Simulation summary

formula & symmetry & system & functional & calculated widest band gap in the vicinity of the Fermi level [eV] & calculated E_gap (HOMO-LUMO) [eV] \\
\hline
Ga2AlSb3 & Pmm2 & Mg substituting for Ga (site 2 of 3), 25% Mg & HSE06 hybrid DFT & 0.251 & 0.000 \\
Mg3Pb4Se7 & C2/m & neutral H(i), 42-atom supercell & AM05 & 1.005 & 0.000 \\